Simulation summary

Compound	Symmetry	System	Theory	Remark	Result
monoclinic Na<sub>2</sub>AcYTe<sub>4</sub>	P2/m	-	rVV10	doubtful	electron effective mass 0.46 m_e
orthorhombic BaCu<sub>4</sub>As<sub>2</sub>	Cmmm	-1.2% biaxial strain parallel to (100)	r2SCAN+SOC	-	density of states within about 0.2 eV of the Fermi level 0.384 states/eV per atom
orthorhombic Ag<sub>4</sub>Al<sub>3</sub>	Immm	(001) in-plane biaxial strain of +2%, no out-of-plane cell relaxation	r²SCAN	without LO-TO splitting	highest zone-center phonon 273 cm-1
MgCu2Te2	R-3m	-	r²SCAN	-	lowest optical phonon at the zone centre (negative if imaginary) 34.71 cm⁻¹